Within r²SCAN+D3(BJ), Se (space group Pm-3m) is found to have a DOS within ~0.4 eV of EF of 0.486 states/eV per atom.
The (001) facet of FeB-type lanthanum monosilicide (d_slab = 8.9 Å) was studied in LDA, where its WF equals 3.49 eV.